First-principles data

According to SG4, ordered TaGaOBr0.5Cl3.5 (P1, triclinic) (remark: doubtful: it includes the strain energy of another functional's geometry) has a TaGaOCl4–TaGaOBr4 mixing energy (C2 endmembers as reference) of -0.853 meV/atom.